DFT results

With r2SCAN shifted to the HSE06 gap, we obtain for LiPdF$_{4}$ (space group P2$_{1}$/c) a long-wavelength index of refraction of 1.84, an electronic contribution to the dielectric constant of 3.39, a n(589 nm) of 1.95, a long-wavelength birefringence of 0.097, a Δn at 589 nm of 0.195 and an Abbe coefficient of 7.9.
Calculations on YCoGa (space group P-62m) with r2SCAN meta-GGA yield a calculated bandgap of 0.00 eV.
Calculations on Ba3Pt8Ga (space group R3m) with r2SCAN meta-GGA yield a formation enthalpy of -0.72 eV atom⁻¹.
Calculations on Rb$_{2}$Zr(AsO$_{4}$)$_{2}$ (space group P$\bar{3}$) with r2SCAN meta-GGA yield a mean Bader effective charge Q$_{B}$ of Rb of 0.89 e, a mean Bader effective charge Q$_{B}$ of Zr of 2.79 e, a mean Bader effective charge Q$_{B}$ of As of 2.84 e and a mean Bader effective charge Q$_{B}$ of O of -1.28 e.
With r2SCAN meta-GGA, we obtain for umangite (Cu$_{3}$Se$_{2}$) a R(450 nm) of 25 %, a R(550 nm) of 20 %, a R(633 nm) of 18 % and a R(650 nm) of 19 %.
With r2SCAN meta-GGA, we obtain for WNiRu2 (space group P4/mmm) a shear modulus of 164 GPa, a Young's modulus (Y) of 418 GPa, a transverse contraction ratio of 0.28, a density of 13.9 g cm⁻³, a bulk modulus B of 312 GPa and a universal anisotropy index A^U of 0.64.
Calculations on Rh2In2Ga (space group Immm) with r2SCAN meta-GGA yield a Fermi-level DOS projected onto Rh 4d orbitals (per eV per Rh atom) of 0.43, a Fermi-level DOS projected onto In 5s orbitals (per eV per In atom) of 0.064, a Fermi-level DOS projected onto In 5p orbitals (per eV per In atom) of 0.26, a Fermi-level DOS projected onto Ga 4s orbitals (per eV per Ga atom) of 0.074 and a Fermi-level DOS projected onto Ga 4p orbitals (per eV per Ga atom) of 0.17.
Calculations on La7Co2Ag2 (space group Imm2) with r2SCAN meta-GGA yield a DOS at E$_{F}$ of 0.99 per eV per atom.
Calculations on MgZn (space group Pm$\bar{3}$m) with r2SCAN meta-GGA yield an unscreened free-electron (Drude) plasma energy of 9.08 eV, a lowest plasmon energy ħω_pl of 11.66 eV, a localized surface plasmon resonance quality factor −ε$_{1}$/ε$_{2}$ at 633 nm of 3.8, an opaque-surface solar absorptance α$_{sol}$ of 13 %, a visible light transmittance of a 10 nm film of 26 % and an interband ε$_{2}$ averaged over 800–2500 nm of 56.
Calculations on CoGa$_{3}$ (space group Cmcm) with r2SCAN meta-GGA yield a net magnetic moment μ of 0.00 μ_B/atom.
With r2SCAN meta-GGA, we obtain for La$_{3}$Ru$_{2}$Sn$_{2}$ (space group Immm) a 5s-projected electron count per Sn site in the occupied bands of 1.3, a DOS-weighted average of E − E$_{F}$ over occupied Sn 5s states of -7.52 eV, a 5p-projected electron count per Sn site in the occupied bands of 2.8 and a DOS-weighted average of E − E$_{F}$ over occupied Sn 5p states of -2.12 eV.
With r2SCAN meta-GGA, we obtain for TiTa$_{2}$C$_{2}$ (space group C2/c) an ε$_{2}$ at 3 eV excluding the intraband (Drude) term of 12 and an ε$_{2}$ at 5 eV excluding the intraband (Drude) term of 11.